Computed values

## Rh2Sn3Pb [Fmm2, no. 42]
optB86b-vdW results
computed band gap: 0.0 eV

## KrF3 [P21/c]
HSE06+D3(BJ) results
computed band gap: 4.9 eV

## Sc3Ni2Ag [P4/mmm, no. 123], biaxially strained by +2.4% in the (100) plane, cell otherwise fixed
PBEsol results
computed band gap: 0.0 eV

## Mg4Sn3GeAs8 [P1, no. 1], +2% strain applied along the [001] axis
LDA results
computed band gap: 0.5 eV

## AgCu5P [P4/mmm, no. 123], biaxially strained by +2.4% in the (100) plane
vdW-DF2 results
computed band gap: 0.0 eV

## Ca2HfSe4 [P2_1/m, no. 11]
HSE06 results
computed band gap: 2.7 eV

## MgRh6Ni [C2/m, no. 12]
r2SCAN results
computed band gap: 0.0 eV

## La3RhSe2 [I4/mmm]
TM results
computed band gap: 0.0 eV

## V3Se [I-42m, no. 121], +4.5% strain applied along the [001] axis
HISS results
computed band gap: 0.0 eV

## Al2Ga4SbPAs4 [Cm, no. 8]
DD-RSH-CAM+SOC results
computed band gap: 1.3 eV

## Ca2CdPBi [Cmc2_1, no. 36], -2.25% strain applied along the [100] axis
HSE06 results
computed band gap: 0.6 eV

## Bi2O2Se [I4/mmm], +0.75% uniaxial strain along [100]
r²SCAN0 results
computed band gap: 2.0 eV